First-principles data

crystal; symmetry; case; method; remark; elastic Debye temperature [K]
Ba2SrTe4Y; No. 10; -; DFT-HSE06; -; 203.3
BeMg2SSe2; No. 44; -; DFT-r2SCAN; -; 337.0
CaS3Sn2; No. 164; -; DFT-PBEsol; -; 320.2
lithium gallium disulfide; No. 122; -; DFT-r2SCAN; -; 348.1
FNiO2; No. 20; -; DFT-PBEsol; -; 480.5
NaLiNb2S4; P-3m1; -; DFT-r2SCAN; -; 474.9
CrRbS2; No. 15; -; PET-OMat-S (machine-learned potential); doubtful: it relaxed to a cell whose proportions differ from the given one's by over 8%; 187.4
AlGaP2; No. 12; -; PET-OMAD-S+D3(BJ) (machine-learned potential); -; 421.2
HfIr; No. 123; using the NbIr cell parameters; DFT (LDA); -; 244.3
NaSe4TaTl2; No. 121; -; GAM; -; 99.36
Ni6TaV2Zn3; No. 65; -; DFT-r2SCAN; -; 437.4
Cs2La2TeSe3; P3m1; -; optPBE-vdW; -; 180.6
As4BIn3; No. 8; -; DFT-r2SCAN; -; 269.1
Lu2ZnSi2; Immm; -; DFT-PBEsol; -; 344.1
Co3PtAl4; Pmmm; -; DFT-PBEsol; -; 509.8
bismuth antimonate; No. 36; -; DFT-PBEsol; -; 389.5
AuSn; No. 123; -; DFT-PBEsol; -; 85.46
AlCa2LiSe4; No. 82; -; DFT-r2SCAN; -; 179.4
Ag2MgSc; No. 123; -; DFT-PBEsol; -; 276.0
ZrWO4; I41/amd; -; DFT-PBEsol; -; 502.3
CaSSrTe; No. 160; -; DFT-HSE06; -; 284.7
AlGaIn6P8; No. 38; -; MACE-MPA-0 (machine-learned potential); -; 312.4
GaHg2LiSe4; No. 82; -; WC; -; 164.8
Al2As3In3Sb2; No. 44; -; PET-MAD-S 1.6+D3(BJ) (machine-learned potential); -; 252.4